Computed values

Task: estimate the PBE0-D3(BJ)//ωB97X-D3(BJ) result for the gas-phase oxidative addition Pt(acac)2 + SiH4 → PtH(SiH3)(acac)2 (acac: acetylacetonate) (remark: the same calculation in ωB97M-V missed its lab check on transition metals' reaction enthalpies).
Answer: enthalpy of reaction at 298 K -38.6 kJ/mol